Simulation summary

According to DFT-PBEsol, Ba4Ag (Pm-3m) has a cell volume per atom of 55 Å^3/atom.